Computed values

At the PET-OMat-S (machine-learned potential) level, B2 MnNi (Pm-3m, no. 221) ((001)-plane biaxial strain: +2%, cell clamped out of plane) shows a lowest Γ-point phonon frequency excluding acoustic modes (imaginary reported as negative) of 224.4 cm^-1.

According to PET-OMAD-S (machine-learned potential), Al6NP3Sb2 (P3m1, no. 156) has a lowest Γ-point phonon frequency excluding acoustic modes (imaginary reported as negative) of 29.18 cm^-1.

Measurements on ZrO2 (cubic, Fm-3m) find a refractive index of 2.18 (at 589 nm, cubic zirconia). Measurements on ZrO2 (phase not stated) find an electronic permittivity of 4.8 (refractive index squared) and a size of the birefringence of 0.07. At the r2SCAN level, anatase-type zirconia (I4_1/amd, no. 141) shows a lowest Γ-point phonon frequency excluding acoustic modes (imaginary reported as negative) of 137.3 cm^-1, a relative permittivity εr (electronic contribution, averaged over directions) of 4.122, a direction-averaged n(0) of 2.030 and a birefringence Δn (ne − no) of -0.037.

At the MACE-MPA-0+D3(BJ) (machine-learned potential) level, cadmium metastannate (CdSnO3) (R32, no. 155) shows a lowest Γ-point phonon frequency excluding acoustic modes (imaginary reported as negative) of 80.17 cm^-1.